{"formula": "C54 TiSi₂(010) surface", "sg": "Fddd", "case": "10.2 Å film", "xc": "DFT (LDA)", "density of states within about 0.2 eV of the Fermi energy [states/eV per atom]": 0.569}
{"formula": "Nb₂Mo₃", "case": "slab model of the (100) surface, about 13 Å thick ({211} on the underlying cubic axes)", "xc": "DFT (LDA)", "density of states within about 0.2 eV of the Fermi energy [states/eV per atom]": 0.762}
{"formula": "PdPtSTe", "sg": "R3m", "case": "2D sheet, 3 layers", "xc": "DFT (LDA)", "density of states within about 0.2 eV of the Fermi energy [states/eV per atom]": 0.559}
{"formula": "Al", "case": "(0001) film, about 12 Å thick", "xc": "revPBE", "remark": "doubtful", "density of states within about 0.2 eV of the Fermi energy [states/eV per atom]": 0.481}
{"formula": "D022-TiGa3", "sg": "I4/mmm", "case": "(100) surface, 3.8 Å film", "xc": "DFT (LDA)", "density of states within about 0.2 eV of the Fermi energy [states/eV per atom]": 0.850}
{"formula": "FeB-type MnB", "sg": "Pnma", "xc": "DFT-PBEsol", "density of states within about 0.2 eV of the Fermi energy [states/eV per atom]": 0.552, "spin polarization near the Fermi level [%]": 29.48, "maximum local spin moment [μB]": 1.742}
{"formula": "MoReSe₄", "sg": "Cm", "case": "2D sheet, 2 layers", "xc": "DFT (LDA)", "density of states within about 0.2 eV of the Fermi energy [states/eV per atom]": 0.443}
{"formula": "In₃Sn(010) surface", "sg": "Cm", "case": "8.3 Å film", "xc": "DFT-PBE", "density of states within about 0.2 eV of the Fermi energy [states/eV per atom]": 0.266}
{"formula": "ordered Ta₀.₅Nb₀.₅Ga₃(110) surface", "sg": "Cmme", "case": "6.9 Å film", "xc": "DFT-PBE", "density of states within about 0.2 eV of the Fermi energy [states/eV per atom]": 0.583}
{"formula": "MnVO₄(100) surface", "sg": "Cmmm", "case": "12.6 Å film", "xc": "RPBE", "density of states within about 0.2 eV of the Fermi energy [states/eV per atom]": 0.301, "spin polarization near the Fermi level [%]": 99.61, "maximum local spin moment [μB]": 3.245}
{"formula": "B₂CTe", "sg": "R3m", "case": "2D sheet, 2 layers", "xc": "rev-vdW-DF2", "density of states within about 0.2 eV of the Fermi energy [states/eV per atom]": 0.225}
{"formula": "B2 LuAu", "sg": "Pm-3m", "case": "(110) surface, 5.0 Å film", "xc": "AM05", "density of states within about 0.2 eV of the Fermi energy [states/eV per atom]": 0.553}
{"formula": "ordered Ta₀.₅Nb₀.₅N", "sg": "Imm2", "xc": "DFT-PBEsol", "density of states within about 0.2 eV of the Fermi energy [states/eV per atom]": 0.072, "Voigt–Reuss–Hill shear modulus [GPa]": 244.2, "VRH Young's modulus [GPa]": 594.9}
{"formula": "NbSe₂", "sg": "P6₃/mmc", "xc": "DFT-r2SCAN", "density of states within about 0.2 eV of the Fermi energy [states/eV per atom]": 0.834}
{"formula": "NiSi", "case": "slab model of the (001) surface, about 11 Å thick, with Co for the outermost Ni", "xc": "DFT-PBE", "density of states within about 0.2 eV of the Fermi energy [states/eV per atom]": 0.376}
{"formula": "theta-Al₂Cu(101) surface", "sg": "I4/mcm", "case": "9.4 Å film", "xc": "vdW-DF-cx", "density of states within about 0.2 eV of the Fermi energy [states/eV per atom]": 0.377}